{"compound": "cubic boron phosphide", "system": "substitutional Cr impurity at the B site, defect charge of -1", "method": "DFT (PBEsol)", "remark": "from a small supercell, whose images affect the defect strongly", "separation between the chromium atom and each of its 4 nearest phosphorus atoms [Å]": 2.12, "Cr–P bond-stretching stiffness for each of the 4 P atoms closest to Cr [eV/Å²]": 15.9}